Relaxed structures from a DFT study of Ta substituting for Al at the Σ3 (112)[1-10] symmetric tilt grain boundary in CsCl-type IrAl

They can include metastable forms and reference structures, such as a clean host or a free molecule. Learned potentials proposed many of the starting structures, and made any amorphous part.

A slab (Al79Ir80Ta), relaxed in r2SCAN with the first 24 atoms held:
160
Lattice="8.4672 5.1851 0 -8.4672 5.1851 0 0 0 36.31" pbc="T T F"
Al -0.002 0.932 17.431
Ir -4.236 3.514 17.407
Ir -0.002 3.514 17.407
Ir 4.231 3.514 17.407
Al -4.236 6.117 17.431
Al -0.002 6.117 17.431
Al 4.231 6.117 17.431
Ir -0.002 8.699 17.407
Ir -2.119 1.817 18.763
Ir 2.114 1.817 18.763
Al -6.353 4.407 18.77
Al -2.119 4.407 18.77
Al 2.114 4.407 18.77
Al 6.348 4.407 18.77
Ir -2.119 7.002 18.763
Ir 2.114 7.002 18.763
Al -0.002 0.924 20.101
Ir -4.236 3.503 20.126
Ir -0.002 3.503 20.126
Ir 4.231 3.503 20.126
Al -4.236 6.109 20.101
Al -0.002 6.109 20.101
Al 4.231 6.109 20.101
Ir -0.002 8.688 20.126
Ta -2.119 5.888 6.414
Al -6.373 5.923 6.489
Al 2.134 5.924 6.492
Al 6.348 5.937 6.456
Ir -2.122 8.528 6.576
Ir -2.116 3.331 6.656
Ir 2.167 3.321 6.652
Ir 2.062 8.508 6.653
Al -4.279 4.227 7.48
Al 0.042 4.228 7.484
Al 4.254 4.282 7.502
Al -0.028 9.466 7.498
Ir -4.197 6.789 7.619
Ir -0.043 6.79 7.62
Ir -0.007 1.628 7.676
Ir 4.236 6.814 7.676
Al -2.12 2.545 8.948
Al 2.093 2.567 8.931
Ir -2.121 5.161 8.925
Al -2.12 7.777 8.895
Al 2.133 7.752 8.93
Ir -6.342 5.162 8.953
Ir 2.1 5.164 8.954
Ir 6.348 5.165 8.961
Al -0.003 0.867 10.073
Ir 4.223 3.463 10.136
Al -4.236 6.059 10.066
Al -0.005 6.06 10.067
Al 4.231 6.051 10.072
Ir 0.002 8.649 10.136
Ir -4.223 3.476 10.155
Ir -0.019 3.477 10.155
Al -6.354 4.327 11.347
Al 2.114 4.327 11.347
Al 6.347 4.327 11.344
Ir -2.121 1.735 11.387
Ir 2.11 1.732 11.365
Al -2.12 4.324 11.374
Ir -2.121 6.911 11.352
Ir 2.116 6.917 11.365
Al 4.231 2.618 12.546
Al -0.004 7.802 12.546
Ir -0.003 0.026 12.584
Al -4.237 2.616 12.556
Al -0.003 2.616 12.556
Ir -4.239 5.214 12.584
Ir -0.003 5.214 12.585
Ir 4.229 5.211 12.583
Ir -2.121 3.487 13.809
Ir 2.113 3.483 13.794
Al -6.355 6.074 13.802
Al -2.12 6.077 13.8
Al 2.115 6.074 13.802
Al 6.347 6.072 13.807
Ir -2.12 8.667 13.791
Ir 2.114 8.668 13.793
Ir -0.003 1.769 15
Al -4.238 4.363 15.018
Al -0.003 4.362 15.018
Al 4.231 4.361 15.016
Ir -4.237 6.955 14.996
Ir -0.003 6.955 14.996
Ir 4.23 6.954 15
Al -0.004 9.546 15.016
Ir -6.353 5.229 16.246
Ir 2.114 5.23 16.247
Ir 6.348 5.229 16.247
Al -2.119 2.632 16.276
Al 2.115 2.631 16.271
Ir -2.12 5.233 16.25
Al -2.119 7.817 16.271
Al 2.114 7.816 16.271
Al -2.119 2.627 21.268
Al 2.114 2.627 21.269
Ir -6.353 5.228 21.278
Ir -2.119 5.228 21.278
Ir 2.114 5.228 21.278
Ir 6.348 5.228 21.278
Al -2.119 7.812 21.269
Al 2.115 7.812 21.269
Ir -0.004 1.754 22.534
Al -4.237 4.35 22.512
Al -0.003 4.35 22.512
Al 4.23 4.35 22.512
Ir -4.237 6.939 22.534
Ir -0.003 6.939 22.534
Ir 4.23 6.939 22.534
Al -0.003 9.535 22.512
Ir -2.121 3.487 23.723
Ir 2.112 3.487 23.723
Al -6.354 6.07 23.748
Al -2.12 6.07 23.748
Al 2.114 6.07 23.748
Al 6.347 6.07 23.748
Ir -2.121 8.672 23.723
Ir 2.112 8.672 23.723
Ir -4.238 5.186 24.944
Ir -0.004 5.186 24.944
Ir 4.229 5.186 24.944
Ir 8.463 5.186 24.944
Al -4.237 2.6 24.966
Al -0.003 2.6 24.966
Al 4.23 2.6 24.966
Al -0.003 7.785 24.966
Ir -2.121 1.741 26.157
Ir 2.113 1.741 26.157
Al -6.354 4.329 26.24
Al -2.12 4.329 26.24
Al 2.113 4.329 26.24
Al 6.347 4.329 26.24
Ir -2.121 6.926 26.157
Ir 2.113 6.926 26.157
Al -0.003 0.839 27.388
Ir -4.237 3.436 27.351
Ir -0.004 3.436 27.351
Ir 4.23 3.436 27.351
Al -4.236 6.024 27.388
Al -0.003 6.024 27.388
Al 4.231 6.024 27.388
Ir -0.004 8.621 27.351
Ir -6.35 5.107 28.639
Ir -2.116 5.107 28.639
Ir 2.117 5.107 28.639
Ir 6.351 5.107 28.639
Al -2.119 2.564 28.804
Al 2.115 2.563 28.804
Al -2.119 7.748 28.804
Al 2.115 7.748 28.804
Ir -0.001 1.634 29.659
Ir -4.234 6.819 29.659
Ir -0.001 6.819 29.659
Ir 4.233 6.819 29.659
Al -4.233 4.23 29.813
Al 0.001 4.23 29.813
Al 4.234 4.23 29.813
Al 0.001 9.415 29.813
